Computed values

O vacancy with 2 added H atoms near the amorphous Al2O3/amorphous InGaZn4O7 interface, 1.0 Å deep in a-InGaZn4O7, measured from interface 1 by r²SCAN (remark: one site in one model; one charge is only metastable; the glass itself may hold the carrier; the same calculation in HSE06 missed its lab check) -> (+2/0) charge transition level above the VBM of amorphous InGaZn4O7 2.12 eV
O vacancy with 2 added H atoms near the amorphous HfO2/amorphous InGaZn4O7 interface, 0.9 Å deep in a-InGaZn4O7, measured from interface 2 by TASK (remark: one site in one model; a metastable level in HSE06; the glass itself may hold the carrier; a nearby site is lower; a lower state of another sort isn't counted; the same calculation in HSE06 missed its lab check) -> (+1/0) charge transition level above the VBM of amorphous InGaZn4O7 1.64 eV